First-principles data

formula, space group, system, method, remark, result
orthorhombic Sn2SSe, Amm2, "two-dimensional (2D) nanosheet, number of layers: 1", rev-vdW-DF2, -, conduction-band effective mass 0.13 m0
BP, Imm2, "neutral B vacancy, under -1.2% of biaxial strain in the (110) plane, 32-atom cell, P-rich", LDA, doubtful: it includes the strain energy of another functional's geometry, E_f 3.11 eV
rhombohedral Y4CdAs4S, R3m, "(11-20) surface plane, 6.8 Å thick film", PBE, -, electron affinity χ 3.38 eV
trigonal In3Al2GaN6, P31m, "neutral Ga antisite on the Al site (GaAl), 36-atom cell, μ_i = μ_i(pure element)", PET-OMat-S (machine-learned potential), -, E_f 1.72 eV